Calculated properties

Ruddlesden-Popper Sr2SnO4 (I4/mmm), at a pressure of 3 GPa by WC -> CBM effective mass 0.35 m₀
Ni2Cu (P-3m1), (0001) plane strained biaxially by -0.75% by PET-OMat-S (machine-learned potential) -> atomic volume 11 Å^3/atom
LaErLi2Si2 (P-3m1) by r²SCAN -> density of states within about 0.2 eV of the Fermi energy 0.370 states/eV per atom, spin polarisation near the Fermi level -47.40 %, maximum site-projected spin moment 2.977 μB
Hg3GeO4 (P1), (100) plane strained biaxially by -1.5% by rev-vdW-DF2 -> elastic strain energy 2.557 meV/atom, ⟨σ∥⟩ (tension positive) -1.334 GPa
PbTi2ZrO6 (Fm-3m), at a pressure of 8 GPa by r²SCAN -> spin polarisation near the Fermi level 53.64 %
N (P-1), [010] axis strained uniaxially by -1.5% by HSE06+BSE -> exciton binding energy (lowest direct state) 5.918 eV, energy of the first bright exciton 7.550 eV, RI at 589 nm (incl. excitons) 1.415; vs experimental value: unstrained N2 (solid): refractive index = 1.22 (4 K)
Ag2CuSiS2Se2 (C2) by HSE -> calculated band gap 0.0 eV
RbAmO2F2 (R-3m), +0.75% biaxial strain in the (11-20) plane by HSE12s -> maximum site-projected spin moment 3.594 μB
Ba6Ni5O15 (R32), at a pressure of 3 GPa by BEEF-vdW -> atomic volume 14 Å^3/atom
Co3PtGe4 (C2/m) by BEEF-vdW (remark: doubtful: it includes the strain energy of another functional's geometry) -> formation energy from the elements -0.2 eV/atom
SrPb4Se4S (Immm), (100) plane strained biaxially by -1% by HSE -> cell length a 4.384 Å, unit-cell edge length b 6.078 Å, c 21.56 Å, density 7.310 g/cm3, mean nearest-neighbour distance 3.034 Å, shortest Se–X distance (X in the first shell) 3.040 Å
Ba4BiO6 (R-3c), (10-10) plane strained biaxially by -1.2% by BLYP -> density of states within about 0.4 eV of the Fermi energy 0.236 states/eV per atom
K2TcFCl5 (I4mm) by r2SCAN+SOC -> atomic volume 25 Å^3/atom
ordered LaCoZn0.5Cd0.5 (P-3m1), fixed La2Pd2ZnCd cell by r²SCAN -> magnetic moment 0.3 μB per atom
Al4N3P (Cm), fixed Ga4N3P cell by GGA-PBEsol -> E_onset (α = 10 μm⁻¹) 3.465 eV, reflectivity at 589 nm 22.07 %, refractive index at 589 nm 2.763, imaginary refractive index (589 nm) 0.153, refractive index at 193 nm 2.517, imaginary refractive index (193 nm) 1.967
TiV3In2Ge2 (P3m1) by r²SCAN -> cell length a 3.399 Å, c 14.18 Å, density 6.735 g/cm3, mean nearest-neighbour distance 2.533 Å
Ti7Te (Fm-3m), at a pressure of 12 GPa by PBEsol+SOC -> density of states within about 0.2 eV of the Fermi energy 1.257 states/eV per atom
Pd3Ga7 (Im-3m) by HSE (remark: doubtful) -> density of states within about 0.4 eV of the Fermi energy 0.184 states/eV per atom
C3H9ClSn (P21/m), at 1 GPa by LDA (remark: doubtful) -> hole effective mass (harmonic mean over directions) 2.659 m₀
HfSn3S6Se2 (P3m1), (10-10) plane strained biaxially by +3% by LDA -> calculated band gap 0.2 eV
Cr2TaNbC4 (Imma), Imma order with 46% unlike pairs by r²SCAN -> formation energy from the elements -0.3 eV/atom
NiCuIn (Imma), at 4.5 GPa by PBEsol+DMFT -> highest long-lived on-site d-electron moment in the paramagnetic (PM) phase 0.077 μB, maximum short-time (τ = 0) d-shell moment 0.980 μB, quasiparticle mass renormalization 1.305
Ge2N2O (Cmc2_1), sheared by +1.12% between the [100] and [010] axes by LDA (remark: doubtful) -> hole effective mass (harmonic mean over directions) 1.490 m₀
zincblende BeSe, (111) plane strained biaxially by -3% by HSE -> CBM effective mass 0.33 m₀
Ni4Au2CuAgPb8 (C2/m) by MACE-MPA-0 (machine-learned potential) -> atomic volume 22 Å^3/atom
Ba2GeO4 (Ama2) by r²SCAN (remark: doubtful) -> hole effective mass (harmonic mean over directions) 2.332 m₀
LaZnPS (R-3m) by PET-MAD-S 1.6 (machine-learned potential) -> atomic volume 23 Å^3/atom
ordered In1.5Al0.5NP (Pmm2) by r2SCAN-L -> density of states within about 0.2 eV of the Fermi energy 0.078 states/eV per atom
CaMn2O5 (Pmmn), [001] axis strained uniaxially by +2% by r²SCAN -> maximum first-shell bond length around oxygen 1.923 Å, mean transverse normal strain -0.404 %
PdV2S6 (C2/m) by rev-vdW-DF2 -> density of states within about 0.2 eV of the Fermi energy 0.660 states/eV per atom
Al2Ga2SnO8 (C2/m) by GW (G0W0@r2SCAN) -> calculated lowest direct bandgap 5.432 eV
ThCr2Si2-type BaPd2As2, at a pressure of 4.5 GPa by HSE -> density of states within about 0.2 eV of the Fermi energy 0.340 states/eV per atom